DFT results

InGaZnO$_4$ quenched into the amorphous state at 3 K ps⁻¹, O atom (bonded to 1 In, 1 Ga and 2 Zn; 3.26 Å from the defect) at interstitial H (charge -1; as H on metal; nearest metals Zn at 1.8 Å, In at 1.9 Å, Zn at 2.5 Å, In at 3.4 Å and Zn at 3.5 Å) by LAK on r2SCAN geometries (remark: such values missed their lab check; a learned potential made the glass; usually not the lowest form at this charge; includes a lasting rearrangement of the glass) -> nuclear quadrupole coupling constant C_Q of ¹⁷O -2.47 MHz